{"compound": "amorphous multicomponent oxide with In, Ga and Zn cations in a mole ratio of 4:1:1", "system": "In atom (bonded to 6 O; 3.98 Å from the defect) at an O vacancy with one H 3.5 Å away (charge -1; as H on metal; the missing O was bonded to 2 In and 1 Ga; the metals nearest to the vacant site are In at 1.7 Å, In at 1.8 Å, In at 2.1 Å, In at 3.0 Å and In at 3.6 Å)", "method": "HSE06 on r2SCAN geometries", "remark": "such values missed their lab check, which had only other elements; a learned potential made the glass; it may ionize in a larger cell; metals trap two of the electrons, and in HSE06 such forms are almost never as stable as charge +1", "quadrupole coupling C_Q of ¹¹⁵In [MHz]": 177}
{"compound": "amorphous indium-zinc oxide (2:1 In:Zn)", "system": "In atom (bonded to 5 O at 2.09 to 2.17 Å), defect-free, melt-quenched sample 4", "method": "LAK on r2SCAN geometries", "remark": "such values missed their lab check, which had only other elements; a learned potential made the glass", "quadrupole coupling C_Q of ¹¹⁵In [MHz]": 242}
{"compound": "amorphous indium-gallium oxide (3:1 In:Ga)", "system": "In atom (bonded to 6 O; to 5 O without the defect; 3.18 Å from the defect) at interstitial H (charge -1; as H on metal; nearest metals In at 1.9 Å, In at 1.9 Å, In at 2.4 Å, In at 3.1 Å and In at 3.2 Å)", "method": "HSE06 on r2SCAN geometries", "remark": "such values missed their lab check, which had only other elements; a learned potential made the glass; usually not the lowest form at this charge", "quadrupole coupling C_Q of ¹¹⁵In [MHz]": -277}
{"compound": "amorphous indium-gallium oxide (2:1 In:Ga)", "system": "In atom (bonded to 6 O; to 5 O without the defect; 2.56 Å from the defect) at interstitial H (charge -1; as a hydroxyl; nearest metals In at 2.5 Å, In at 2.6 Å, In at 2.7 Å, Ga at 2.8 Å and Ga at 3.1 Å)", "method": "HSE06 on r2SCAN geometries", "remark": "such values missed their lab check, which had only other elements; a learned potential made the glass; metals trap two of the electrons, and in HSE06 such forms are almost never as stable as charge +1; includes a lasting rearrangement of the glass; the sign means little, as η is near 1", "quadrupole coupling C_Q of ¹¹⁵In [MHz]": -324}